According to r²SCAN, a Zn atom (bonded to 4 O; 3.57 Å from the defect) at an O vacancy holding one H (charge +1; as H on metal; the missing O was bonded to 1 Ga and 2 Zn; nearest metals Zn at 1.8 Å, Zn at 2.6 Å, Ga at 3.5 Å, Zn at 3.6 Å and Zn at 3.6 Å) in am-InGaZnO4 (remark: such values missed their lab check; a learned potential made the glass; includes a lasting rearrangement of the glass; the sign means little, as η is near 1) has a QCC C_Q for Zn-67 of -42.7 MHz and an EFG tensor asymmetry of 0.97.

According to HSE06, the Ir interstitial (Ir_i) in α-alumina in R-3c (M_tot = 0 μ_B at q = -1, M_tot = 1 μ_B at q = -2) (remark: the same atoms are lower as another defect; one vibration describes it poorly; from an extrapolated curve; such values missed their lab check) has a Huang–Rhys factor on the q = -2 potential energy surface, starting from the q = -1 structure of 78.

According to HSE06, substitutional B on the O site (BO) in rutile tin dioxide (remark: an unsure finite-size correction; the host's gap may be too narrow) has a (5+/3+) CTL above the VBM of 1.57 eV and a (5+/3+) CTL below the CBM of 1.29 eV.

According to optB88-vdW//rev-vdW-DF2, the surface reaction SiF3_ads → SiF2_ads + F_ads on NiSi(111), Ni/Si termination (remark: the same calculation in rev-vdW-DF2 missed its lab check) has an intrinsic activation energy of the surface step, from the adsorbed reactant of 0.71 eV.